Within r2SCAN, the orthorhombic N3Sc2Y (0 0 1) surface (Cmcm, orthorhombic) (film thickness 9.3 Å) is found to have an average nearest-neighbor distance ⟨dNN⟩ of 2.200 angstrom, a slab thickness between the outermost nuclei of 7.161 angstrom and a smallest interatomic separation of 2.156 angstrom.
cubic BaO6SnSrTi (F-43m, cubic) was studied in RPBE (remark: doubtful), where its directional harmonic mean hole mass ⟨1/mh*⟩⁻¹ equals 1.168 m0.
Within TPSS, HfSnS4 (P-421m) is found to have a theoretical electronic band gap of 0.00 eV.
Zr-site W in orthorhombic HfN4Ti2Zr (Pmmm, orthorhombic) (1/4 substitution) was studied in r2SCAN, where its mean density of states in a window of roughly ±0.4 eV centred on EF equals 0.380 states/eV per atom.
Ge-site Al in tetragonal Ge2Si4W3 (I4/mmm, tetragonal) (x_Al = 25%) was studied in PBEsol (remark: doubtful), where its mean density of states in a window of roughly ±0.4 eV centred on EF equals 0.224 states/eV per atom.
Within PET-MAD-S 1.6 (machine-learned potential), a neutral Cd self-interstitial in trigonal ordered CdS0.5Se0.5 (P3m1, trigonal) (36-atom cell, chemical potentials of the pure elements) is found to have an energy of formation of 1.80 eV.
GaAlB2N4 (P3m1) was studied in PBE0@PBE, where its theoretical minimum direct band gap equals 5.785 eV.
Within PBE, Ga-site Cd (site 3 of 4) in triclinic AlGa2GeLi2 (P1, triclinic) (1/8 substitution) (remark: doubtful: it includes the strain energy of another functional's geometry) is found to have a substitutional energy of 0.55 eV.